Computed values

HSE06+D3(BJ) gives a Te dopant on a Se site (3-fold site) in Bi₁₀Se₃ (space group R3̄m, rhombohedral) (substituted fraction x = 1/12) a substitution energy E_sub of 0.2 eV.
r²SCAN gives V substituting for Ta (10-fold site) in Ta2Ni3 (space group P4/nmm) (1 in 16) a substitution energy E_sub of 0.5 eV.
r2SCAN+D3(BJ) gives a P dopant on a S site (next to 3 W) in ordered W₀.₅Mo₀.₅STe (space group P2₁/m, monoclinic) (substituted fraction x = 1/8) a substitution energy E_sub of 1.6 eV.
SOGGA predicts that a Sb dopant on an Ir site in IrZnF₆ (space group R3̄, rhombohedral) (substituted fraction x = 1/4) (remark: doubtful: it includes the strain energy of another functional's geometry) has a substitution energy E_sub of -4.5 eV.
LDA predicts that a Ga dopant on a Si site in orthorhombic barium orthosilicate (substituted fraction x = 1/4) (remark: doubtful: it includes the strain energy of another functional's geometry) has a substitution energy E_sub of 6.5 eV.
HSE predicts that Ti substituting for Ta (next to 8 Mo and 6 Ta) in Ta3Mo5 (space group I4mm) (1 in 12) has a substitution energy E_sub of 0.2 eV.
LDA gives an In dopant on a Mg site (6-fold site) in majindeite (Mo₃Mg₂O₈) (substituted fraction x = 1/4) (remark: doubtful: it includes the strain energy of another functional's geometry) a substitution energy E_sub of 2.8 eV.
PET-OMAD-S (machine-learned potential) gives a N dopant on a C site (site 1 of 3) in Zr₆C₅O (space group C2/m, monoclinic) (substituted fraction x = 1/20) a substitution energy E_sub of -2.1 eV.
GGA-PBEsol predicts that an Al dopant on a Sn site (site 2 of 2) in ordered Sn₀.₂₅Si₀.₇₅ (space group P3m1, trigonal) (substituted fraction x = 1/8) has a substitution energy E_sub of -0.1 eV.
HSE predicts that an Au dopant on an In site in wurtzite indium arsenide (space group P6₃mc, hexagonal) (substituted fraction x = 1/18) (remark: doubtful: it includes the strain energy of another functional's geometry) has a substitution energy E_sub of 2.3 eV.
HSE predicts that a B dopant on a C site in Nb₂CN (space group P6₃/mmc, hexagonal) (substituted fraction x = 1/8) (remark: doubtful: it includes the strain energy of another functional's geometry) has a substitution energy E_sub of 0.2 eV.
GGA-PBEsol gives an Al dopant on a Ni site (site 1 of 3) in Ni₇Co (space group P6̄m2, hexagonal) (substituted fraction x = 1/21) a substitution energy E_sub of -1.6 eV.
r2SCAN+SOC gives Au substituting for Mg in MgYAl4 (space group P-3m1) (1 in 6) a substitution energy E_sub of -0.2 eV.
MACE-MPA-0+D3(BJ) (machine-learned potential) gives a Hg dopant on a B site (site 1 of 2) in Cd₂B₂O₅ (cadmium pyroborate) (space group P1̄, triclinic) (substituted fraction x = 1/8) a substitution energy E_sub of 7.0 eV.
GGA-PBEsol gives a Ga dopant on a Pt site in PtTiSr₂O₆ (space group I4/m, tetragonal) (substituted fraction x = 1/4) a substitution energy E_sub of -3.1 eV.
LDA gives As substituting for C in Y2CBr2 (space group R-3m) (1 in 7) (remark: doubtful: it includes the strain energy of another functional's geometry) a substitution energy E_sub of -1.9 eV.
SCAN+rVV10 gives a Fe dopant on a Sn site in ordered SnSi₁.₅Ge₁.₅C (space group C2, monoclinic) (substituted fraction x = 1/6) (remark: doubtful: it includes the strain energy of another functional's geometry) a substitution energy E_sub of 0.4 eV.
r2SCAN+SOC predicts that a Mg dopant on an In site in Bi₄InBa (space group F4̄3m, cubic) (substituted fraction x = 1/4) has a substitution energy E_sub of 0.5 eV.
r2SCAN+SOC gives a Pb dopant on an Al site in Al₂Zn₉Y₃ (space group C2/m, monoclinic) (substituted fraction x = 1/4) (remark: doubtful: it includes the strain energy of another functional's geometry) a substitution energy E_sub of 0.7 eV.
mBEEF gives an Al dopant on a Mg site in RhYMg (space group Pnma, orthorhombic) (substituted fraction x = 1/8) (remark: doubtful: it includes the strain energy of another functional's geometry) a substitution energy E_sub of -0.8 eV.
SevenNet-0 (machine-learned potential) predicts that a Ga dopant on a Zn site (5-fold site) in Zn₈Ag₃Sr₃ (space group C2/m, monoclinic) (substituted fraction x = 1/16) has a substitution energy E_sub of -0.4 eV.
r²SCAN gives a vanadium dopant on a Re site in ReSrO₃ (space group C2/m, monoclinic) (substituted fraction x = 1/6) a substitution energy E_sub of -1.6 eV.
SevenNet-l3i5 (machine-learned potential) predicts that a Cl dopant on a F site (2-fold site) in YSrF₅ (space group C2/c, monoclinic) (substituted fraction x = 1/20) has a substitution energy E_sub of 2.8 eV.
r²SCAN gives B substituting for Zn in Sr2Zn2Sb2O (space group P63/mmc) (1 in 12) a substitution energy E_sub of 2.1 eV.